Calculated properties

SiCH2CHCH2 adsorbed on Si-terminated IrSi(011) (axes b < a < c) / optB88-vdW//rev-vdW-DF2 (remark: the same calculation in rev-vdW-DF2 missed its lab check) / reaction energy to form it from the gases CH4, SiH4 and H2 1.24 eV
Ta(NH3)F2 adsorbed on N-terminated ε-TaN(10-11) / optB88-vdW//rev-vdW-DF2 (remark: the same calculation in rev-vdW-DF2 missed its lab check) / reaction energy to form it from solid tantalum and gaseous HF, NH3 and H2 -5.16 eV